Calculated properties

Within HSEsol, a (0 0 1)-oriented surface of PtGeSb [P2_1/c] (11.7-Å-thick slab) is found to have a DOS within ~0.2 eV of EF of 0.223 states/eV per atom.
Within DFT (PBEsol), a (0 0 1)-oriented surface of Ba3CaMg [Cmcm] (9.3-Å-thick slab) is found to have a DOS within ~0.2 eV of EF of 1.649 states/eV per atom.